Computed values

Q: What does PBE+U give for ZnHgS2 (P3m1) (-1.2% isotropic strain within the (0001) plane)?
A: The energy relative to the unstrained cell is 2.290 meV/atom and the mean in-plane stress, positive in tension is -1.190 GPa.

Q: What does PET-OMAD-S (machine-learned potential) give for Ge2SiN4 (R3m) (+3% isotropic strain within the (11-20) plane)?
A: The energy relative to the unstrained cell is 30.11 meV/atom and the mean in-plane stress, positive in tension is 16.41 GPa.

Task: estimate the SevenNet-l3i5 (machine-learned potential) result for stannite-type SnCdCu2S4 (-1.2% isotropic strain within the (001) plane).
Answer: energy relative to the unstrained cell 1.236 meV/atom and mean in-plane stress, positive in tension -0.763 GPa

Task: estimate the SevenNet-0 (machine-learned potential) result for TiZnMnO4 (Imma) (under uniaxial strain of -0.75% in the [001] direction).
Answer: energy relative to the unstrained cell 0.217 meV/atom and uniaxial stress, positive in tension -0.780 GPa